First-principles data

We ran MS0 on a neutral Ni vacancy (VNi) (4-fold site) in SrNi2Sb2 (P4/nmm) (relative to the pure elements, supercell of 30 atoms) (remark: doubtful: it includes the strain energy of another functional's geometry) and found that its E_f is 0.28 eV. We ran SevenNet-l3i5 (machine-learned potential) on Ni incorporated on the Mn sublattice (NiMn) in CrB-type MnB (sublattice concentration 1/12) and found that its substitution energy is 0.81 eV.